## SrP3 [#12]
r2SCAN results
ΔEf: -0.78 eV per atom

## Be7FeAl8Si8N24 [P1]
r2SCAN results
ΔEf: -1.37 eV per atom

## PbCd16Be7O24 [Pm]
r2SCANh results
ΔEf: -1.63 eV per atom

## MnAl7W12O48 [#1]
r2SCAN results
ΔEf: -2.54 eV per atom